With HSE06, we obtain for YLuTa2O8 (space group #82) (remark: doubtful: the cell and its end members may not have kept one structure) an energy of mixing ΔE_mix (reference states: LuTaO4 and YTaO4, both in space group I41/a) of 0.564 meV/atom.